Calculated properties

AlGa2InO6 [#146] was studied in GGA-PBEsol, where its mean atomic volume equals 10.3 A^3/atom.

Al4IrNiCo2 [#123] (1 + 1 superlattice) was studied in GGA-PBEsol (remark: doubtful), where its highest spin moment of any atom equals 0.059 Bohr magnetons.

6R-TaSe2 [#160] was studied in LDA, where its average DOS within approximately ±0.4 eV of the Fermi level equals 0.542 states/eV per atom.

Within PBE+D3, ZnMgO2 [#156] (remark: doubtful: it includes the strain energy of another functional's geometry) is found to have a formation energy per atom of -2.04 eV atom⁻¹.

An ultrathin sheet of TiSe2 (two layers, parallel, Se over a deeper Se) was studied in PBE+D3(BJ), where its lattice parameter a equals 3.478 Å, its ⟨dNN⟩ equals 2.543 Å, its vertical height h between the lowest and highest atoms equals 9.069 Å and its spacing d between monolayer centers in the bilayer equals 5.933 Å.

Within HSE06@PBE, an ultrathin sheet of Bi2S3 (two layers, parallel, S over a deeper S) is found to have a computed min. direct gap of 1.269 eV.

Al2AsP [#160] (2 + 2 superlattice) was studied in GFN1-xTB (tight binding), where its Debye temperature from elastic constants equals 388.6 K.

Within PBE+D3(BJ), AlAsS2Se2 [#81] is found to have a CBM effective mass of 0.72 m_e.

Within GGA-PBEsol, Hf2LaKO6 [#123] is found to have a CBM effective mass of 0.56 m_e.

An ultrathin sheet of BiSbSe3 (two layers, turned 180°, Se over a deeper Se) was studied in vdW-DF-C09 (remark: doubtful), where its VBM depth below vacuum equals 5.41 eV.

Ru4NbTaTi2 [#123] (2 + 2 superlattice) was studied in GGA-PBEsol, where its mean atomic volume equals 14.8 A^3/atom.

Within GGA-PBE, PdPtNi2Zn4 [Pmmm] (2 + 2 superlattice) is found to have a formation energy per atom of -0.39 eV atom⁻¹.

Within MACE-MPA-0 (machine-learned potential), Ga2InAlN2As2 [#7] (2 + 2 superlattice) is found to have a mean atomic volume of 17.7 A^3/atom.

Within optB88-vdW, Y2TaNbO8 [P-4m2] (2 + 2 superlattice) (remark: doubtful: it includes the strain energy of another functional's geometry) is found to have a formation energy per atom of -3.44 eV atom⁻¹.

Within revPBE+D3(BJ), BiAlGaSb [#156] (1 + 1 superlattice) is found to have a mean atomic volume of 29.9 A^3/atom.

NiCuAl [P3m1] was studied in PW91, where its mean atomic volume equals 12.5 A^3/atom.

PdNiGeSi [Pmm2] was studied in GGA-PBEsol, where its computed bandgap equals 0.00 eV.

CsLuSeS [P21/m] (2 + 2 superlattice) was studied in SevenNet-l3i5 (machine-learned potential), where its formation energy per atom equals -1.76 eV atom⁻¹.

PdPtSe4 [#10] was studied in AM05, where its formation energy per atom equals -0.28 eV atom⁻¹.

Ni2SeS [#160] (1 + 1 superlattice) was studied in PET-OMat-S (machine-learned potential), where its formation energy per atom equals -0.31 eV atom⁻¹.

Within HSE06, an ultrathin sheet of CrPCl is found to have a computed bandgap of 1.81 eV.

ZnHgS2 [#160] was studied in PBEsol+D3, where its formation energy per atom equals -0.52 eV atom⁻¹.

Within HSE06+D3(BJ), an ultrathin sheet of SnS2 (two layers, parallel, S over Sn) is found to have a computed min. direct gap of 2.435 eV.

Within PBE+D3(BJ), an ultrathin sheet of ZrSeTe (two layers, parallel, Se over Zr) is found to have a lattice parameter a of 3.817 Å, a ⟨dNN⟩ of 2.753 Å, a vertical height h between the lowest and highest atoms of 9.980 Å and a spacing d between monolayer centers in the bilayer of 6.560 Å.

V [Im-3m] was studied in r²SCAN, where its average DOS within approximately ±0.4 eV of the Fermi level equals 1.578 states/eV per atom.

An ultrathin sheet of CaCl2 (two layers, turned 180°, Cl over Cl) was studied in HSE06@PBE, where its computed bandgap equals 7.27 eV.

Pb2HfTiN4 [Cm] (1 + 1 superlattice) was studied in r²SCAN, where its formation energy per atom equals -0.81 eV atom⁻¹.

Within LAK, TiTaB4 [#191] (1 + 1 superlattice) is found to have a mean atomic volume of 9.0 A^3/atom.

CdSeO4 [#63] was studied in rSCAN (remark: doubtful: it includes the strain energy of another functional's geometry), where its formation energy per atom equals -0.96 eV atom⁻¹. Measurements on CdSeO4 (phase not stated) find a formation enthalpy of -151.3 kcal/mol (298 K).

An ultrathin sheet of GaS (two layers, parallel, S over S) was studied in optB88-vdW, where its electron affinity (EA) equals 4.06 eV.

Within SevenNet-l3i5 (machine-learned potential), a sheet of GaSb (remark: doubtful: it includes the strain energy of another functional's geometry) is found to have a formation energy per atom of 0.19 eV atom⁻¹.

Fe2CaSrO4 [#123] (1 + 1 superlattice) was studied in GGA-PBEsol, where its mean atomic volume equals 12.1 A^3/atom.